Simulation summary

Compound	Space group	Functional	Result
monoclinic Tl$_6$I$_5$F	C2/m, #12	r2SCAN+rVV10	mean Bader basin volume (Tl) 31.4 Å³; mean Bader basin volume (I) 47.1 Å³; mean Bader basin volume (F) 15.8 Å³
triclinic In$_4$Au$_5$Mg	P1, #1	r2SCAN	mean Bader basin volume (Mg) 7.0 Å³; mean Bader basin volume (Au) 25.5 Å³; mean Bader basin volume (In) 19.3 Å³
rhombohedral SnGa$_3$Co$_4$	R$\bar{3}$m, #166	r2SCAN	mean Bader basin volume (Co) 12.3 Å³; mean Bader basin volume (Ga) 11.9 Å³; mean Bader basin volume (Sn) 15.7 Å³
K2PaNpO6	Fm-3m	r2SCAN	mean Bader basin volume (K) 18.5 Å³; mean Bader basin volume (Pa) 15.6 Å³; mean Bader basin volume (Np) 15.0 Å³; mean Bader basin volume (O) 15.5 Å³
monoclinic Zn$_2$RhLa$_8$	C2/m, #12	r2SCAN	mean Bader basin volume (La) 29.9 Å³; mean Bader basin volume (Rh) 33.2 Å³; mean Bader basin volume (Zn) 31.1 Å³
Rb4RhAsCl12	P4/mmm	r2SCAN+rVV10	mean Bader basin volume (Rb) 26.0 Å³; mean Bader basin volume (Rh) 12.9 Å³; mean Bader basin volume (As) 10.4 Å³; mean Bader basin volume (Cl) 28.4 Å³
orthorhombic TaZr$_3$	Pmmn, #59	r2SCAN	mean Bader basin volume (Zr) 18.9 Å³; mean Bader basin volume (Ta) 30.3 Å³
trigonal PaCrPtO$_6$	P$\bar{3}$1c, #163	r2SCAN	mean Bader basin volume (Pt) 12.5 Å³; mean Bader basin volume (Cr) 8.0 Å³; mean Bader basin volume (Pa) 15.2 Å³; mean Bader basin volume (O) 11.6 Å³
cubic Rh$_7$Ni	Fm$\bar{3}$m, #225	r2SCAN	mean Bader basin volume (Ni) 10.4 Å³; mean Bader basin volume (Rh) 13.9 Å³
monoclinic PuNp$_2$Rb$_3$S$_6$	C2/m, #12	r2SCAN+rVV10	mean Bader basin volume (Rb) 27.8 Å³; mean Bader basin volume (Np) 21.4 Å³; mean Bader basin volume (Pu) 21.1 Å³; mean Bader basin volume (S) 32.4 Å³
hexagonal Mo$_2$Cs$_3$O$_7$Br	P6$_3$/mmc, #194	r2SCAN	mean Bader basin volume (Cs) 34.3 Å³; mean Bader basin volume (Mo) 11.4 Å³; mean Bader basin volume (O) 18.5 Å³; mean Bader basin volume (Br) 42.0 Å³
orthorhombic BiNi$_5$La$_{12}$	Immm, #71	r2SCAN	mean Bader basin volume (La) 29.8 Å³; mean Bader basin volume (Ni) 24.4 Å³; mean Bader basin volume (Bi) 48.0 Å³